First-principles data

GGA-PBEsol predicts that substitutional Ni on the Sc site at the Al₃Sc(111)/Ti(0001) coincidence interface (one solute atom per 0.87 nm², with Ti strained -1.6% and -1.6% to fit a 1:4 surface-cell match at 0° rotation) (remark: the same calculation in r2SCAN missed its lab check; an idealized interface, with no sites tried inside the Ti; the conductor would break within itself first) has a Rice-Wang change in work of separation per solute atom, solute on the Al₃Sc fracture surface (negative if embrittling) of 0.53 eV.
r²SCAN predicts that Al at the coincidence interface of Mo(110) with N-terminated WC-type TaN(0001) (one solute atom per 1.05 nm², matched at 15:14 surface cells, rotated by 0.4°, TaN strained by 1.4% and -0.7%) (remark: this method missed its lab check; an idealized interface, with no sites tried inside the TaN; the fracture surfaces are metastable) has a Rice-Wang change in work of separation per solute atom, solute on the TaN fracture surface (negative if embrittling) of -1.36 eV and a ΔW_sep (solute on the TaN fracture surface) of -0.21 J/m2.
GGA-PBEsol gives S substituting for Ti at the coincidence interface of C54 TiSi₂(001) with N-terminated wurtzite AlN(000-1) (one solute per 0.79 nm² of interface, 4:9 surface-cell match, rotation angle 0.1°, AlN under 2.5% and 1.9% in-plane strain, a shortest, c longest) (remark: the same calculation in r2SCAN missed its lab check; an idealized interface, with no sites tried inside the AlN; may depend strongly on the coverage; the conductor would break within itself first; the fracture surfaces are metastable) a Rice-Wang change in work of separation per solute atom, solute on the TiSi₂ fracture surface (negative if embrittling) of -3.02 eV.
RPBE gives Y-doped Cu Σ5 (310)[001] symmetric tilt grain boundary (fcc) (1 solute atom per 0.81 nm²) (remark: only its sign in r2SCAN was checked against measurements) a Rice-Wang strengthening energy per solute atom (positive = strengthening, negative = embrittling), solute in its most stable site on either fracture surface of 0.64 eV.
RPBE predicts that interfacial Ni in the Rh(111)/N-TiN(111) coincidence interface (N-terminated TiN) (1 solute per 1.00 nm², 16:13 surface unit cell match, twist angle 13.9°, TiN strain -0.4% and -0.4%) (remark: the same calculation in r2SCAN missed its lab check; an idealized interface, with no sites tried inside the TiN) has a Rice-Wang change in work of separation per solute atom, solute on the TiN fracture surface (negative if embrittling) of 0.38 eV.
GGA-PBEsol predicts that Ag at the coherent Ir(111)/Ru(0001) interface (one solute atom per 0.77 nm², with Ru strained 0.5% and 0.5% to fit a 1:1 surface-cell match at 0° rotation) (remark: the same calculation in r2SCAN missed its lab check; an idealized interface, with no sites tried inside the Ru; the conductor would break within itself first) has a change in Griffith work of interfacial separation per solute atom (Rice-Wang, negative if embrittling), solute on the ruthenium fracture surface of -1.25 eV.
GGA-PBEsol gives Y at the [1-10] Σ19 (116) symmetric tilt grain boundary in bcc Mo (1 solute atom per 0.61 nm²) (remark: only its sign in r2SCAN was checked against measurements) a change in Griffith work of interfacial separation per solute atom (Rice-Wang, negative if embrittling), solute kept at the site where cleavage finds it of 0.26 eV.